DFT results

1. Nb on W's site beside N on S's site in free-standing monolayer 2H-WS2: rev-vdW-DF2 (remark: a lower bound, as the guest's own compounds aren't counted; not checked against measurements) defect formation energy (DFE) for charge state 0 (W-rich, Nb source: bcc Nb, N source: N2 gas) -0.46 eV, defect formation energy (DFE) for charge state 0 (S-rich, Nb source: bcc Nb, N source: N2 gas) -1.71 eV
2. Re_Mo + H adatom pair in a suspended 2H-MoSe2 monolayer: HSE06 (remark: the same atoms are lower as another defect; a hybrid suits the metal reservoir poorly; a lower bound, as the guest's own compounds aren't counted; not checked against measurements) defect formation energy (DFE) at q = 0, Mo-rich, with Re relative to hcp Re and H relative to H2 gas 2.81 eV, defect formation energy (DFE) at q = 0, Se-rich, with Re relative to hcp Re and H relative to H2 gas 0.50 eV